formula; system; method; remark; electron impact energy at maximum σ_ion [eV]
gaseous GeCl3(NC4H8); name: trichloro(pyrrolidino)germane; binary-encounter-Bethe (BEB) theory on G0W0 levels//ωB97X-D3(BJ); not checked against measurements; 71
gaseous AlMe3(CO); name: carbonyltrimethylaluminium; binary-encounter-Bethe (BEB) theory on G0W0 levels//ωB97X-D3(BJ); not checked against measurements; 70
gaseous SnEt2Cl; name: chlorodiethyltin; binary-encounter-Bethe (BEB) theory on G0W0 levels//ωB97X-D3(BJ); not checked against measurements; 66
gaseous ZnH(OiPr); name: hydrido(isopropoxo)zinc; binary-encounter-Bethe (BEB) theory on G0W0 levels//ωB97X-D3(BJ); not checked against measurements; 83
gaseous InMe(NH3); name: ammine(methyl)indium; binary-encounter-Bethe (BEB) theory on G0W0 levels//ωB97X-D3(BJ); not checked against measurements; 68
gaseous Al(iBu)3; name: triisobutylaluminium (TIBA); binary-encounter-Bethe (BEB) theory on G0W0 levels//ωB97X-D3(BJ); not checked against measurements; 70
gaseous BClBr2; name: dibromochloroborane; binary-encounter-Bethe (BEB) theory on G0W0 levels//ωB97X-D3(BJ); not checked against measurements; 64
gaseous SnCl2(NCMe); name: (acetonitrile)dichlorotin; binary-encounter-Bethe (BEB) theory on G0W0 levels//ωB97X-D3(BJ); not checked against measurements; 66
gaseous InCl(AsH3); name: (arsine)chloroindium; binary-encounter-Bethe (BEB) theory on G0W0 levels//ωB97X-D3(BJ); not checked against measurements; 62
gaseous SeCl(OiPr); name: chloro(isopropoxo)selenium; binary-encounter-Bethe (BEB) theory on G0W0 levels//ωB97X-D3(BJ); not checked against measurements; 72